Computed values

Within r²SCAN, YRh2Al9 (I41/amd) is found to have a mean atomic volume of 16.3 Å^3/atom.